[r2SCAN+rVV10] half-monolayer (2×1) phase of O in triply coordinated sites on Mo(110), surface Mo atom (bonded to 2 O and 10 Mo, and to Cl of the adsorbate; 1.1 Å below the adsorbate-free surface's top heavy atom) beside reacted MoOCl4 (split into Cl3MoO (on Mo and O) and Cl (on Mo)), coverage 0.89 per nm² (remark: other products may be lower): d(Mo–O) = 2.06 angstrom, shortest Mo–Mo bond length = 2.67 angstrom, longest Mo–Mo bond = 3.16 angstrom, r(Mo_surf–Cl_ads) = 2.56 angstrom